{"formula": "Cu", "sg": "No. 225", "case": "B-steps, running along a close-packed direction with triangular microfacets, on the (111) surface, unreconstructed, one layer high, from the vicinal (553) surface with terraces 9.5 Å wide", "xc": "RPBE on rescaled PBEsol geometries", "remark": "the same calculation in r2SCAN+rVV10 missed its lab check", "formation energy per step-edge period [meV]": 223, "formation energy per unit length of step edge [meV/Å]": 85.6}
{"formula": "Al", "sg": "No. 225", "case": "A-type step on the (111) surface, unreconstructed, one layer high, from the vicinal (112) surface with terraces 6.6 Å wide", "xc": "PBEsol", "remark": "the same calculation in r2SCAN+rVV10 missed its lab check; not converged with the slab's thickness or the k-mesh", "formation energy per step-edge period [meV]": 263, "formation energy per unit length of step edge [meV/Å]": 92.5}
{"formula": "NiAl", "sg": "Pm-3m", "case": "step along [1-11] on the (110) surface, unreconstructed, one layer high, from the vicinal (4 3 -1) surface with terraces 8.2 Å wide", "xc": "PBEsol", "remark": "the same calculation in r2SCAN+rVV10 missed its lab check", "formation energy per step-edge period [meV]": 695, "formation energy per unit length of step edge [meV/Å]": 140.1}
{"formula": "NiSi2", "case": "B step (close-packed, with a triangular microfacet) on the (111) surface, fluorite structure, unreconstructed, terrace ending in a whole Si-Ni-Si layer, one layer high, from the vicinal (221) surface with terraces 11.0 Å wide, third lowest-energy edge termination in PBEsol at midway chemical potentials, whose least coordinated atom is Si with 4 neighbours, with 1 more Si atom per period than the crystal and its terraces would have", "xc": "PBEsol", "remark": "the same calculation in r2SCAN+rVV10 missed its lab check", "step formation energy per period at chemical potentials midway between the elemental limits [meV]": 988, "step line energy at the midpoint of the chemical potential range bounded by the pure elements [meV/Å]": 259.0, "step formation energy per period in the Ni-rich limit (μ_Ni of pure Ni) [meV]": 1326, "step formation energy per period in the Si-rich limit (μ_Si of pure Si) [meV]": 650}
{"formula": "CoSi₂", "case": "A-type step on the (111) surface, fluorite structure, unreconstructed, terrace ending in a whole Si-Co-Si layer, one layer high, from the vicinal (112) surface with terraces 8.7 Å wide, third lowest-energy edge termination in PBEsol at midway chemical potentials, whose least coordinated atom is Co with 4 neighbours, with 1 fewer Si atom per period than the crystal and its terraces would have", "xc": "r2SCAN+rVV10 on rescaled PBEsol geometries", "remark": "this method missed its lab check", "step formation energy per period at chemical potentials midway between the elemental limits [meV]": 1562, "step line energy at the midpoint of the chemical potential range bounded by the pure elements [meV/Å]": 416.3, "step formation energy per period in the Co-rich limit (μ_Co of pure Co) [meV]": 1238, "step formation energy per period in the Si-rich limit (μ_Si of pure Si) [meV]": 1886}
{"formula": "W", "sg": "No. 229", "case": "ledge along [1-10] on the (110)-oriented surface, unreconstructed, one layer high, from the vicinal (9 9 -2) surface with terraces 14.2 Å wide", "xc": "PBEsol", "remark": "the same calculation in r2SCAN+rVV10 missed its lab check", "formation energy per step-edge period [meV]": 1058, "formation energy per unit length of step edge [meV/Å]": 237.1}
{"formula": "Ru", "sg": "No. 194", "case": "loosely packed step along the [1-100] direction on the (0001) facet, unreconstructed, one layer high, from the vicinal (1 1 -2 14) surface with terraces 9.4 Å wide, mean of two alternating steps", "xc": "RPBE on rescaled PBEsol geometries", "remark": "the same calculation in r2SCAN+rVV10 missed its lab check", "formation energy per step-edge period [meV]": 1007, "formation energy per unit length of step edge [meV/Å]": 213.2}
{"formula": "RuAl", "sg": "No. 221", "case": "ledge along [011] on the (100) surface terminated by the Al layer, unreconstructed, one layer high, from the vicinal (3 -1 1) surface with terraces 6.3 Å wide, third lowest-energy edge termination in PBEsol at midway chemical potentials, whose least coordinated atom is Al with 7 neighbours, with 1 fewer Al atom per period than the crystal and its terraces would have", "xc": "LDA on rescaled PBEsol geometries", "remark": "the same calculation in r2SCAN+rVV10 missed its lab check", "step formation energy per period at chemical potentials midway between the elemental limits [meV]": 2487, "step line energy at the midpoint of the chemical potential range bounded by the pure elements [meV/Å]": 593.8, "step formation energy per period in the Ru-rich limit (μ_Ru of pure Ru) [meV]": 1859, "step formation energy per period in the Al-rich limit (μ_Al of pure Al) [meV]": 3115}
{"formula": "TiN", "sg": "No. 225", "case": "close-packed A-type step (square microfacet) on the N-terminated (111) surface, unreconstructed, one layer high, from the vicinal (223) surface with terraces 12.0 Å wide, lowest-energy edge termination in PBEsol at midway chemical potentials, whose least coordinated atom is N with 3 neighbours, with 0.33 fewer N atoms per period than the crystal and its terraces would have", "xc": "PBEsol", "remark": "the same calculation in r2SCAN+rVV10 missed its lab check; the unreconstructed terrace may be unstable against steps", "step formation energy per period at chemical potentials midway between the elemental limits [meV]": -926, "step line energy at the midpoint of the chemical potential range bounded by the pure elements [meV/Å]": -310.9, "step formation energy per period in the Ti-rich limit (μ_Ti of pure Ti) [meV]": -1574, "step formation energy per period in the N-rich limit (μ_N of pure N) [meV]": -278}
{"formula": "Co", "sg": "No. 194", "case": "loosely packed step along the [1-100] direction on the (0001) facet, unreconstructed, one layer high, from the vicinal (11-28) surface with terraces 4.9 Å wide, mean of two alternating steps", "xc": "LDA on rescaled PBEsol geometries", "remark": "the same calculation in r2SCAN+rVV10 missed its lab check", "formation energy per step-edge period [meV]": 976, "formation energy per unit length of step edge [meV/Å]": 231.9}
{"formula": "Mo", "sg": "No. 229", "case": "ledge along [001] on the (110)-oriented surface, unreconstructed, one layer high, from the vicinal (320) surface with terraces 11.1 Å wide", "xc": "PBEsol", "remark": "the same calculation in r2SCAN+rVV10 missed its lab check", "formation energy per step-edge period [meV]": 679, "formation energy per unit length of step edge [meV/Å]": 217.1}
{"formula": "Pt", "sg": "No. 225", "case": "B-steps, running along a close-packed direction with triangular microfacets, on the (111) surface, unreconstructed, one layer high, from the vicinal (775) surface with terraces 15.2 Å wide", "xc": "RPBE on rescaled PBEsol geometries", "remark": "the same calculation in r2SCAN+rVV10 missed its lab check", "formation energy per step-edge period [meV]": 153, "formation energy per unit length of step edge [meV/Å]": 54.2}
{"formula": "MoSi₂", "case": "ledge along [1-11] on the (110)-oriented surface, C11b structure, unreconstructed, one layer high, from the vicinal (3 2 -1) surface with terraces 9.8 Å wide, lowest-energy edge termination in PBEsol at midway chemical potentials, whose least coordinated atom is Si with 5 neighbours, stoichiometric", "xc": "PBEsol", "remark": "the same calculation in r2SCAN+rVV10 missed its lab check", "formation energy per step-edge period [meV]": 549, "formation energy per unit length of step edge [meV/Å]": 121.6}
{"formula": "Rh", "sg": "Fm-3m", "case": "A step (close-packed, with a square microfacet) on the (111) surface, unreconstructed, one layer high, from the vicinal (112) surface with terraces 6.2 Å wide", "xc": "PBEsol", "remark": "the same calculation in r2SCAN+rVV10 missed its lab check", "formation energy per step-edge period [meV]": 574, "formation energy per unit length of step edge [meV/Å]": 215.1}
{"formula": "WSi₂", "case": "ledge along [1-11] on the (110)-oriented surface, C11b structure, unreconstructed, one layer high, from the vicinal (3 2 -1) surface with terraces 9.8 Å wide, third lowest-energy edge termination in PBEsol at midway chemical potentials, whose least coordinated atom is W with 5 neighbours, with 1 fewer Si atom per period than the crystal and its terraces would have", "xc": "RPBE on rescaled PBEsol geometries", "remark": "the same calculation in r2SCAN+rVV10 missed its lab check", "step formation energy per period at chemical potentials midway between the elemental limits [meV]": 1634, "step line energy at the midpoint of the chemical potential range bounded by the pure elements [meV/Å]": 358.0, "step formation energy per period in the W-rich limit (μ_W of pure W) [meV]": 1403, "step formation energy per period in the Si-rich limit (μ_Si of pure Si) [meV]": 1865}
{"formula": "Ir", "sg": "No. 225", "case": "A-type step on the (111) surface, unreconstructed, one layer high, from the vicinal (112) surface with terraces 6.3 Å wide", "xc": "RPBE on rescaled PBEsol geometries", "remark": "the same calculation in r2SCAN+rVV10 missed its lab check", "formation energy per step-edge period [meV]": 609, "formation energy per unit length of step edge [meV/Å]": 221.5}